When Y2TiRh4Ge3 [P-4m2, tetragonal] is calculated with r2SCAN meta-GGA, the (ρλ)_max (worst transport axis) is 40.6 ×10⁻¹⁶ Ω m².
When ThRu3C [Pm-3m, cubic] is calculated with r2SCAN meta-GGA, the absorptive part of the interband relative permittivity at 0.5 eV is 32, the absorptive part of the interband relative permittivity at 0.75 eV is 32, the absorptive part of the interband relative permittivity at 1 eV is 23, the absorptive part of the interband relative permittivity at 1.25 eV is 17, the absorptive part of the interband relative permittivity at 1.5 eV is 16 and the absorptive part of the interband relative permittivity at 2 eV is 16.
We ran r2SCAN meta-GGA on CaZr4Ru5 [P4/mmm] and found that its optical absorption per unit volume of a small spherical particle in water between 400 and 700 nm is 11 μm²/μm³ and its optical absorption per unit volume of a small spherical particle in water between 700 and 1350 nm is 5.3 μm²/μm³.
When Mg5Al7O16 [P2/m, monoclinic] is calculated with r2SCAN meta-GGA, the plasma frequency is 0.69 eV, the Fermi velocity vF (rms) is 0.85 ×10⁵ m/s, the figure of merit ρ0λ is 93.4 ×10⁻¹⁶ Ω m², the lowest plasma frequency ωp is 0.52 eV, the maximum plasma frequency is 0.91 eV and the ρ0λ along the best axis is 57.2 ×10⁻¹⁶ Ω m².
When FeWCl5 [C2/c, monoclinic] is calculated with r2SCAN+U+rVV10, the pressure derivative of the band gap is -43.8 meV/GPa, the computed dE_g/d ln V is 0.86 eV, the computed V(∂Eg^dir/∂V) is 0.85 eV, the slope of ln(magnetic moment) vs. ln(volume) is 0.08 and the bulk modulus (K) is 19.6 GPa.
When Ca3Pt2Zn2P4 [P-3m1, trigonal] is calculated with r2SCAN meta-GGA, the mean Bader basin volume V_Bader of Ca is 13.3 Å3, the mean Bader basin volume V_Bader of Pt is 25.3 Å3, the mean Bader basin volume V_Bader of Zn is 14.1 Å3 and the mean Bader basin volume V_Bader of P is 24.1 Å3.
When La6UO12 [R-3, rhombohedral] is calculated with r2SCAN shifted to the HSE06 gap, the long-wavelength refractive index is 1.99, the electronic dielectric constant is 3.95, the real refractive index (589 nm) is 2.03, the optical birefringence (λ → ∞) is 0.044, the 589 nm birefringence is 0.048 and the Abbe number (νd) is 35.
We ran r2SCAN meta-GGA on Ba2MgAl3Sn4 [P-4m2] and found that its formation energy from the elements is -0.41 eV per atom.